Co in P6$_{3}$/mmc, free-standing 1.52 nm diameter [2-1-10] nanowire, 43 atoms/cell / RPBE on rescaled PBEsol geometries (remark: a lower magnetic state may have been missed) / DOS at E$_{F}$ 1.05 states/(eV atom)
Os in P6$_{3}$/mmc, free-standing 1.08 nm thick (0001) film, thickness: 5 atomic layers, adsorbate: F (ordered, top side only), coverage: 7.7 atoms/nm² / PBEsol + non-self-consistent spin-orbit coupling on rescaled r²SCAN geometries / N(E$_{F}$) per atom of the conductor 0.920 states/(eV atom)